First-principles data

compound & system & method & remark & result \\
\hline
amorphous oxide of In and Zn in the atomic ratio 2:1 & O atom (neighbours Zn at 2.09 Å (which has 5 O), Zn at 2.14 Å (5 O), In at 2.22 Å (6 O), In at 2.25 Å (5 O); 2.76 Å from the defect) at an O vacancy with one H 3.6 Å away (charge 0; as H on metal; the missing O was bonded to 3 In; the metals nearest to the vacant site are In at 2.0 Å, In at 2.0 Å, In at 2.7 Å, In at 3.4 Å and In at 3.5 Å) & HSE06 on r2SCAN geometries & a learned potential made the glass; it may ionize in a larger cell; this form is never the stable one in HSE06 & integrated s spin density within the atom's PAW sphere 0.005 electrons; p-orbital spin population in the atom's PAW sphere 0.045 electrons \\
fourth transition state in the aqueous cleavage of the Si-O bond of SiF3-OAl(OH)3⁻ (a cluster model of a silicate of Al) by F⁻ & 3 further explicit waters, etchant at 1 mol/L, associative path; at this point: Si-O breaks & B3LYP-D4/C-PCM & continuum solvation is poor at so high a charge & Si-O bond distance (bond to the leaving group) 2.758 Å; magnitude of the unstable-mode frequency 102 cm^-1 \\
a Mo vacancy near the interface of amorphous HfO2 on monolayer MoS2 & 3.1 Å into the monolayer MoS2 from interface 2, at a site bonded to 6 S, Fermi level at the VBM of monolayer MoS2, against bcc Mo & HSE06+D3(BJ) & one site in one model; the carrier is trapped on other atoms nearby; not converged with the cell's size; a hybrid's energy for a metal is a doubtful reference; not checked against measurements & formation energy of the +1 charge state 6.72 eV; formation energy of the -2 charge state 10.34 eV; formation energy of the -3 charge state 12.49 eV \\
zinc-blende gallium monoarsenide & molybdenum-for-gallium substitution, spin magnetic moments of 2 and 1 μB in charge states +1 and 0, respectively & HSE06 & the spin is unsure & transition level ε(0/+) measured from the VBM 0.79 eV; donor ionization energy (0/+) 0.56 eV \\